First-principles data

Calculations on the band of the Ga-O stretch of OH bonded to Ga (one mode per cell) at the reacting site after the step O-SiH2(NEt2)* + H2O → O-SiH2(OH)* + HNEt2 (earlier: SiH2(NEt2)2 binds at O-H and loses NEt2 as HNEt2) on a-InGaZnO4 terminated by OH at an areal density of 6.9 nm⁻² (1.2 nm² surface cell) with r²SCAN+rVV10 (remark: one small patch, and a learned potential made the glass; the product may have lower forms) yield a mean length of the bonds involved in the stretch of 1.833 Å and a Cartesian interatomic force constant along the bond of 15.6 eV/Å².
With PBEsol on r²SCAN geometries, we obtain for Co on Si's site in TiSi (space group Pnma) a local magnetic moment on Co of 0 Bohr magnetons.
With optB88-vdW//rev-vdW-DF2, we obtain for splitting of Mo(CH2CHCHCH2)3* into Mo(CH2CHCHCH2)2* and CH2CHCHCH2* on the (110) face of molybdenum with preadsorbed hydrogen at 11.4 × 10¹⁴ cm⁻² (supercell area of 1.75 nm²) (remark: the same calculation in rev-vdW-DF2 missed its lab check on clean surfaces' barriers; the barrier may be far too high, as the path may not begin at the reactant's lowest pose) an E_TS − E_IS, with the adsorbed reactant as initial state of 1.50 eV and an apparent activation energy relative to the gas-phase reactant of -1.22 eV.
With PBE0-D3(BJ)/SMD//B3LYP-D4, we obtain for the aqueous cleavage of the Si-B bond of SiH2(OH)-BH3⁻ (a cluster model of boron-doped silicon) by acid hydrolysis with H3O⁺ (3 additional explicit water molecules, 1 M etchant, direct pathway without adduct formation) (remark: this method missed its lab check; probably too high, as the hydronium must stay beside the bond) a free energy of activation ΔG_act (25 °C, max. rise from reactants or any prior minimum) of 63.2 kJ mol⁻¹ and a base-10 logarithm of the per-bond Eyring rate in s⁻¹ at 25 °C and an etchant concentration of 1 mol L⁻¹ of 1.7.
Calculations on an ordered monolayer of the thiol C12H26S (R-SH → RS* + ½ H2, R = dodecyl) on pristine RuAl(110) with rev-vdW-DF2 (remark: not checked against measurements; r2SCAN+rVV10's magnetism here may be an artefact; a small difference, which magnifies errors) yield a reaction energy ΔE_r per molecule inserted into the monolayer (from 3.19 to 3.99 molecules/nm², negative if downhill) of -3.8 eV and a reaction energy ΔE_r per molecule inserted into the monolayer (from 3.99 to 5.32 molecules/nm², negative if downhill) of -2.3 eV.
Calculations on randomly distributed substitutional Pt on Cu sites in Cu (space group Fm-3m) (defect-to-lattice-site ratio 2.9:100) with DFT-PBEsol yield a typical d_NN(Pt–Pt) of 3.98 Å, a typical interatomic distance from platinum to the closest copper atom of 2.54 Å and a typical d_NN(Cu–Cu) of 2.50 Å.
Calculations on an O atom (bonded to 2 Ga and 1 Zn; 2.64 Å from the defect) at an O vacancy (charge +2; the missing O was bonded to 2 Ga and 1 Zn; nearest metals Zn at 2.4 Å, Ga at 2.5 Å, Ga at 2.8 Å, Ga at 2.9 Å and Zn at 3.3 Å) in gallium zinc oxide (amorphous, 2 Ga per 1 Zn) with LAK on r²SCAN geometries (remark: such values missed their lab check; a learned potential made the glass; the sign means little, as η is near 1) yield a nuclear quadrupole coupling constant C_Q of ¹⁷O of 4.38 MHz.
Calculations on an O atom (neighbours Zn at 2.02 Å (which has 4 O), Zn at 2.02 Å (4 O), Zn at 2.05 Å (4 O), In at 2.15 Å (5 O); 1.66 Å from the defect) at an O vacancy (charge +2; the missing O was bonded to 1 In and 3 Zn; nearest metals Zn at 1.8 Å, In at 2.5 Å, Zn at 2.5 Å, Zn at 2.6 Å and In at 3.3 Å) in indium zinc oxide (amorphous, 1 In per 2 Zn) (1 eV broadening, energies calibrated against the measured ZnO peak) with LAK with a full core hole on r²SCAN geometries (remark: such values missed their lab check; a learned potential made the glass; includes a lasting rearrangement of the glass) yield a photon energy at which the O K-edge absorption cross section first reaches 0.25 Mb of 531.23 eV, a centre of gravity of the oxygen K-edge X-ray absorption spectrum over 528–548 eV of 538.46 eV, an O K-edge XAS peak position (1st of 3 peaks) of 532.1 eV, a hν at the 2nd of 3 O K-edge absorption maxima of 535.8 eV and a hν at O K-edge XAS peak 3 of 3 of 546.3 eV.
Calculations on the gas-phase dissociation Sc(OEt)3 → Sc(OEt)2 + OEt with B2GP-PLYP-D3(BJ)//ωB97X-D3(BJ) (remark: not checked against measurements; a structure keeps a stray imaginary mode) yield a bond dissociation energy (BDE) at 0 K of 4.93 eV.
Calculations on the reaction MeOH → OMe* + H* (dissociative adsorption) on bare InAs(110) (1.57 nm² cell) with r²SCAN+rVV10 yield a R(H-As) in the transition-state geometry, new bond of 1.65 Å, a R(O-In) in the transition-state geometry, new bond of 2.09 Å, a TS bond length of the H–O bond that is cleaved of 1.55 Å and a minimum possible magnitude of the imaginary frequency at the saddle point of 458 cm^-1.
Calculations on B on O's site in MgO (space group Fm-3m) with DD-RSH-CAM (remark: the host's gap may be too wide) yield an E(4+/3+) - E_VBM of 3.64 eV.
With RPBE-D3//r²SCAN+rVV10, we obtain for acetic acid adsorbed on AlN(0001), with OH on three in four of the top Al atoms and H2O on the rest (molecular adsorbate, areal density 1.00 nm⁻²) (remark: not checked against measurements; the slab has an unscreened polarization field; the surface is metastable, as it has a lower form; at best metastable, as a reacted form is lower in r2SCAN+rVV10) an energy of adsorption, negative when adsorption is favorable of -0.73 eV.